First-principles data

crystal & space group & system & theory & ε_static as supplied to AMSET & effective phonon energy for polar optical scattering [meV] \\
\hline
KGaSbH & Pmn21, no. 31 & temperature: 300, bands: hse06, carriers: electrons, doping: 19 & phonons at Γ and the response to a field (r2SCAN) & 9.4 & 28 \\
BaPbTi2O6 & P4mm, no. 99 & temperature: 300, bands: hse06, carriers: holes, doping: 19 & phonons at Γ and the response to a field (r2SCAN) & 115.5 & 65 \\
sulvanite-type Cu3VSe4 & - & - & phonons at Γ and the response to a field (r2SCAN) & 8.2 & 23 \\
tetragonal AgI & P4/nmm, no. 129 & - & phonons at Γ and the response to a field (r2SCAN+rVV10) & 8.3 & 12 \\
MgZnTe2 & I-42d, no. 122 & temperature: 300, carriers: electrons, doping: 19 & phonons at Γ and the response to a field (r2SCAN+rVV10) & 8.7 & 29 \\
La2SbH3 & P-3m1 & temperature: 300, bands: hse06, carriers: holes, doping: 19 & phonons at Γ and the response to a field (r2SCAN) & 30.2 & 55 \\
MoSeS & R3m, no. 160 & temperature: 300, bands: hse06, carriers: holes, doping: 19 & phonons at Γ and the response to a field (r2SCAN+rVV10) & 12.8 & 35 \\
Na3SbS3 & P213, no. 198 & - & phonons at Γ and the response to a field (r2SCAN) & 11.7 & 27 \\
NaLuSe2 & R-3m, no. 166 & - & phonons at Γ and the response to a field (r2SCAN+rVV10) & 12.5 & 27 \\
InSi2SCl & P3m1, no. 156 & temperature: 300, bands: hse06, carriers: electrons, doping: 19 & phonons at Γ and the response to a field (r2SCAN+rVV10) & 7.7 & 30 \\
alpha-Si3N4 & P31c & temperature: 300, bands: hse06, carriers: electrons, doping: 19 & phonons at Γ and the response to a field (r2SCAN) & 7.7 & 101 \\
Ac2O2Te & I4/mmm, no. 139 & temperature: 300, bands: hse06, carriers: holes, doping: 19 & phonons at Γ and the response to a field (r2SCAN) & 18.7 & 30 \\
BaCdTe2 & I4/mcm & temperature: 300, carriers: electrons, doping: 19 & phonons at Γ and the response to a field (r2SCAN+rVV10) & 14.9 & 17 \\
KSbTe2 & R-3m, no. 166 & temperature: 600, carriers: holes, doping: 19 & phonons at Γ and the response to a field (r2SCAN+rVV10) & 49.2 & 19 \\
sulvanite-type Cu3NbS4 & - & temperature: 600, bands: hse06, carriers: electrons, doping: 21 & phonons at Γ and the response to a field (r2SCAN+rVV10) & 6.6 & 52 \\
GeSeS & Cc, no. 9 & temperature: 300, bands: hse06, carriers: holes, doping: 19 & phonons at Γ and the response to a field (r2SCAN) & 8.6 & 27 \\
Li2HgSnTe4 & I-42m, no. 121 & - & phonons at Γ and the response to a field (r2SCAN+rVV10) & 12.7 & 11 \\
ZrGeTe3Se & P21/m, no. 11 & temperature: 300, carriers: holes, doping: 18 & phonons at Γ and the response to a field (r2SCAN+rVV10) & 18.0 & 19 \\
AlSn2TaO6 & R3, no. 146 & temperature: 300, carriers: holes, doping: 19 & phonons at Γ and the response to a field (r2SCAN+rVV10) & 13.3 & 62 \\